First-principles data

Formula & System & Functional & Remark & Result \\
\hline
amorphous MoO3 with 4.1 OH/nm² (model of the native oxide on Mo) & reaction [C4H9O3P]H* + Ru(EtCp)2 → [C4H9O3P]Ru(EtCp)* + EtCpH (Ru(EtCp)2 = bis(ethylcyclopentadienyl)ruthenium) at a full inhibitor layer of butylphosphonic acid (bound by BuPO3H2 + OH* → PC4H10O3* + H2O; 3.4 per nm²), in-plane cell area 1.46 nm², pressure of the gas 10 Pa & transition-state theory on HSE06-D3(BJ)//r2SCAN+rVV10 & not checked against measurements; a structure isn't fully relaxed; its electronic state is in doubt; may be too low, as electrons probably enter the slab's coarsely sampled conduction band; one patch of a glass that a learned potential made; with estimated vibrations & log10 of the reverse rate constant in s⁻¹ at 250 °C 1.5; Arrhenius activation energy for desorption of the gaseous product at 250 °C 1.80 eV; lg(k_des/s⁻¹) for gaseous product desorption, T = 250 °C 1.0 \\
Mo(110) (clean surface) & reaction C3H9Si* → CH3* + C2H6Si* at a full inhibitor layer of (diethylamino)trimethylsilane (bound by SiMe3(NEt2) → C4H10N* + SiC3H9*; 1.3 per nm²), lateral cell area: 1.54 nm² & transition-state theory on optB88-vdW//r2SCAN+rVV10 & r2SCAN+rVV10 missed its lab check on layers' densities and losses; the products may lie far above their lowest places; with estimated vibrations & log10 of the reverse rate constant in s⁻¹ at 250 °C 9.1 \\
Ru(10-10) (clean surface) & reaction MoO2Cl2 → MoOCl2* + O* at a full inhibitor layer of aniline (bound by aniline → C6H6N* + ½ H2; 3.3 per nm²), in-plane cell area 0.92 nm², pressure of the gas 10 Pa & transition-state theory on rev-vdW-DF2//r2SCAN+rVV10 & not checked against measurements; an unconfirmed saddle; its electronic state is in doubt; r2SCAN+rVV10's magnetism here may be an artefact; the inhibitors move aside, over an unknown barrier; with estimated vibrations & log10 of the reverse rate constant in s⁻¹ at 400 °C 12.6; log10 of the site-normalized forward reaction rate in s⁻¹ at 400 °C, treating the reaction as irreversible 4.2 \\
TiN (100), bare & reaction [C6H6N]* + TiI4 → I* + [C6H6N]TiI3* at a full inhibitor layer of aniline (bound by aniline → C6H6N* + ½ H2; 4.5 per nm²), in-plane cell area 1.78 nm², pressure of the gas 10 Pa & transition-state theory on rev-vdW-DF2//r2SCAN+rVV10 & not checked against measurements; a higher saddle may lie on the way; a product has no bond to the surface, and might desorb; from a constrained structure, not a true saddle; other bonds change too; with estimated vibrations & log10 of the reverse rate constant in s⁻¹ at 400 °C -0.7 \\